Calculations on tetrakis(dimethylamido)hafnium adsorbed on a full inhibitor layer of 1-hexyne (bound by BuCCH → C6H9* + ½ H2; 5.4 per nm²) on W (110), bare (1.48 nm² cell, gas at 10 Pa) with transition-state theory on optB88-vdW//r²SCAN+rVV10 (remark: not checked against measurements; with estimated vibrations) yield a log10(equilibrium coverage) of the molecularly adsorbed species at 250 °C, as a fraction of sites and with reactions neglected of -7.9.
With r²SCAN ΔSCF on r²SCAN+rVV10 geometries, we obtain for a surface O atom (bonded to 3 Ga; 1.5 Å below the surface's top heavy atom) of bare a-InGaZnO4 (remark: its lab check passed, but had no case like this; one small patch, and a learned potential made the glass) an O 1s core ionization energy (vacuum-level reference, calibrated using one measured peak) of 537.15 eV, an oxygen 1s core-electron binding energy shift (ΔCEBE) from the same level in the substrate of 1.11 eV, an initial-state term of ΔE_B(O 1s) relative to the substrate line of 0.73 eV and a final-state relaxation term in BE(O 1s) − BE(substrate O 1s) of 0.38 eV.
With scalar-relativistic CCSD(T), we obtain for an isolated neutral Ge–Mo atom pair (lowest electronic state found, relative to the separate atoms) (remark: not checked against measurements) a V(r = 0.45 Å) of 2849.1 eV, a V(r = 0.5 Å) of 2101.9 eV, a V(r = 0.6 Å) of 1104.6 eV, a V(r = 0.7 Å) of 619.8 eV, a V(r = 0.8 Å) of 372.8 eV and a V(r = 0.9 Å) of 234.7 eV.
Calculations on w-GaN with Be at 18.8% of the metal sites and charge-balancing vacancies at 6.25% of the N sites (stress-free, one quasi-random Ga39Be9N45 cell) with HSE06 (remark: this method missed its lab check) yield a calculated bandgap energy (counting any defect levels) of 2.47 eV.